First-principles data

compound  symmetry  case  functional  remark  result
InGaZnO4  P2/m  Cr on Ga's site, Ga and Zn ordered in rows, charge +1, spin 1, about Cs symmetry, nucleus: O with 1 Cr at 1.75 Å and 2 Zn at 2.04 Å, 1.75 Å from the atom with the most spin  HSE06  -  p-orbital spin population in the atom's PAW sphere -0.021 electrons
isolated neutral Sc–Ti atom pair  -  lowest-lying state found, measured from the free-atom dissociation limit  scalar-relativistic MP2  not checked against measurements  interaction energy at a separation of 0.7 Å 305.3 eV; interaction energy at a separation of 0.8 Å 176.9 eV; interaction energy at a separation of 0.9 Å 110.8 eV; interaction energy at a separation of 1 Å 71.07 eV; interaction energy at a separation of 1.1 Å 44.57 eV; interaction energy at a separation of 1.2 Å 27.41 eV
gas-phase dissociation HOCH2CH2OH⁺ → CH2CH2OH⁺ (rearranged) + OH  -  parent molecule: ethylene glycol  ωB97M-V//ωB97X-D3(BJ)  not checked against measurements  dissociation energy (T = 0 K) 0.83 eV
single Fe atom on freestanding monolayer 1H-WSe2 with one W and three adjacent Se atoms removed from the upper face  -  -  rev-vdW-DF2 on r²SCAN+rVV10 geometries  the same calculation in r2SCAN+rVV10 missed its lab check; the top is a crossing of two electronic states  transition-state energy relative to the isolated atom, for passage through the sheet -5.07 eV; saddle-point energy for permeation through the sheet, relative to an adatom on the pristine sheet -3.53 eV
polar orthorhombic (Pca21) ZrO2 with Sr on 6.25% of the cation sites and compensating vacancies on 3.12% of the O sites, with the dopants filling adjacent cation planes in turn, normal to the polar phase's c axis  -  stress-free, Zr30Sr2O62 cell, uniform polarization reversal with the polar and spacer layers swapping roles  HSE06 on r²SCAN+rVV10 geometries  not checked against measurements  activation barrier for ferroelectric switching 68.7 meV per formula unit
reaction Ru(cyclo[C(CH2)CHCHCHCH])(MeCp)* → Ru(MeCp)* + cyclo[C(CH2)CHCHCHCH]* on Ru(0001)  -  -  harmonic transition-state theory on rev-vdW-DF2  this method missed its lab check on barriers  200 °C forward rate constant, log10(k/s⁻¹) 12.6; 300 °C forward rate constant, log10(k/s⁻¹) 12.7; 400 °C forward rate constant, log10(k/s⁻¹) 12.8; log10 of the reverse reaction rate per site in s⁻¹ at unit coverages and 300 °C 4.4
interstitial H in amorphous In-Ga-Zn-O with an In:Ga:Zn atomic ratio of 1:1:2  -  q = +1, H attached to an O that binds Zn at 1.97 Å, 2.00 Å and 2.38 Å, with the second-nearest O 1.79 Å from H  r2SCAN  a learned potential made the glass; this method's wavenumbers just missed their lab check  ν_O-H (harmonic) 3421 cm-1; O–H bond distance 0.982 Å; Bader atomic charge of H 0.62 e
Y4C5  Pbam  r2SCAN structure, axes c < a < b  LAK  -  average Fermi velocity 4.80 ×10⁵ m/s
CCN adsorbed on Si-terminated C54-TiSi2(111)  -  -  rev-vdW-DF2  this method missed its lab check; the surface itself rearranges  formation energy E_f with respect to gaseous CH4, NH3 and H2 3.40 eV
chlorinated α-Al2O3(0001), with 5.1 terminal Cl and 5.1 bridging OH per nm²  -  -  HSE06 ΔSCF on r²SCAN+rVV10 geometries  its lab check passed, but had no case like this  O 1s binding energy (interior line, about 6 Å deep, referenced to the vacuum level, calibrated to one measured line) 538.08 eV
Pd2Si  P-62m  Si vacancy  r2SCAN  not checked against measurements; the crystal distorts easily, so it may depend on the cell  ΔV_m (c axis) -1.0 Å³; unstable-mode frequency (magnitude) at the saddle point for diffusion along [001] 0.6 THz
thermal ALD of TiAl on Al-terminated γ-TiAl(110) from Ti(N(CH3)2)3Cp, then Al(CH3)3  -  doses: 10 Pa for 2 s then 100 Pa for 10 s, with 5 s purges  a mean-field microkinetic model on RPBE//rev-vdW-DF2 (worse than guessing on published processes)  this model missed its lab check; the model has no sink for the precursor's carbon, so any that stays limits growth; the cycles deposit an excess of the co-reactant's metal, with solid C favoured; the co-reactant alone keeps depositing its own metal  net growth per cycle of aluminum at a deposition temperature of 400 °C 5.6 atoms/nm²; net growth per cycle of titanium at a deposition temperature of 400 °C 0.00 atoms/nm²
β-Si3N4  P6_3/m  substitutional Au on the Si site, charge +1, spin 1, about C1 symmetry, nucleus: N with 2 Si at 1.76 to 1.77 Å and 1 Au at 1.94 Å, with the most spin  HSE06  the sign means little, as η is near 1  C_Q(¹⁴N) -1.90 MHz; η_EFG 0.93
bare Pt(111)  -  reaction Ru(chd)(CO)3 → RuC9H8O3* (in which its Ru-C bond parts; Ru(chd)(CO)3 = tricarbonyl(1,3-cyclohexadiene)ruthenium), 1.07 nm² cell  r²SCAN+rVV10  this method missed its lab check on barriers; its electronic state is in doubt; the adsorbed molecule has a nearly broken bond; the saddle may be that of another motion  ΔE‡ (from the adsorbed state) 2.41 eV
hydroxylated α-cristobalite SiO2(101) (single silanols, 4.9 OH/nm²)  -  band of the O-H stretch of OH bonded to Hf (the 3rd highest in wavenumber of 3 such; one mode per cell) at the reacting site before the step Hf-O-H* + SiCl4 → Hf-O-SiCl3* + HCl (earlier: HfCl4 binds at O-H and loses Cl as HCl, then H2O replaces the grafted group's Cl with OH, releasing HCl (three times)), 1.6 nm² surface cell  PBEsol  not checked against measurements; rough, from few k-points  IR intensity per cell summed over both in-plane directions 51 km/mol
amorphous In2O3  -  O atom (bonded to 4 In; 3.58 Å from the defect) at interstitial H (charge -1; as a hydroxyl; nearest metals In at 2.6 Å, In at 2.7 Å, In at 2.8 Å, In at 2.9 Å and In at 3.0 Å)  r2SCAN  not checked against measurements; a learned potential made the glass; metals trap two of the electrons, and in HSE06 such forms are almost never as stable as charge +1; includes a lasting rearrangement of the glass; without the cell's charged background, about 0.2 eV higher per unit of positive charge; with the core hole its sign may differ  initial-state O 1s core-level binding energy shift relative to the O average in the defect-free film 0.50 eV; initial-state chemical shift of the O 1s XPS binding energy from the same atom's defect-free value 0.14 eV